Computed values

bond scission of adsorbed CH2CH that gives C2H2* and H* on iridium (100) | r2SCAN+rVV10//rev-vdW-DF2 (remark: the same calculation in rev-vdW-DF2 missed its lab check) | E_TS − E_IS, with the adsorbed reactant as initial state: 0.22 eV